DFT results

Formula	Case	Functional	Remark	Stable charge state across the band gap of monolayer MoS2 [e]
O dangling bond (backed by one Si) with added H near the interface of amorphous SiO2 on monolayer MoS2	d_int = 0.7 Å (in a-SiO2, from interface #2)	r2SCAN+rVV10	one site in one model; shallow levels aren't counted; a lower structure may be missing	0.00